Crystal, Space group, Case, Theory, Calculated bandgap energy [eV]
GeSi2O6, C2, "+1.6% [001] uniaxial strain, lateral dimensions fixed", PBE0, 7.22